[one-shot HSE06 on r2SCAN+rVV10 orbitals and geometries] T-phase (P42/nmc) HfO2 (001) film with 6 layers of metal ions and vacuum on both sides, indices for (a, b, c) = (3.6, 3.6, 5.2) Å, 4 H2O(ads) per 25 Å² on each side (remark: not checked against measurements; the film left that phase as it relaxed, and what it became depends on the search; some molecules are loosely bound and turn easily; sensitive to the arrangement of H; the k-mesh can miss a band edge): ionisation energy on the higher-vacuum-level side = 7.78 eV, IP (surface with the lower vacuum level) = 6.51 eV, electron affinity χ on the side with the higher vacuum level = 2.21 eV, electron affinity (EA) on the lower-vacuum-level side = 0.94 eV, calculated E_gap (counting any surface states) = 5.57 eV
[one-shot HSE06 on r2SCAN+rVV10 orbitals and geometries] T-phase (P42/nmc) ZrO2 (001) film with 4 layers of metal ions and vacuum on both sides, clean slab, indexed to a 3.6 × 3.6 × 5.2 Å bulk cell (remark: not checked against measurements; the k-mesh can miss a band edge): ionization energy averaged over both surfaces = 8.37 eV, χ (mean of both faces) = 3.21 eV, calculated E_gap (counting any surface states) = 5.16 eV